{"formula": "LiCaCoF6 (lithium calcium cobalt fluoride)", "sg": "C2/c", "xc": "r2SCAN+U", "remark": "the magnetic order is undecided", "net magnetic moment μ [Bohr magnetons per atom]": 0.00}
{"formula": "LiInMo3O8 (lithium indium molybdenum oxide)", "sg": "P3m1", "xc": "r2SCAN+U", "net magnetic moment μ [Bohr magnetons per atom]": 0.00}
{"formula": "Na3Lu4Ti2O8 (sodium lutetium titanium oxide)", "sg": "R-3m", "xc": "r2SCAN", "net magnetic moment μ [Bohr magnetons per atom]": 0.00}
{"formula": "NaTc2Te2I", "sg": "Imm2", "xc": "r2SCAN+rVV10", "net magnetic moment μ [Bohr magnetons per atom]": 0.00}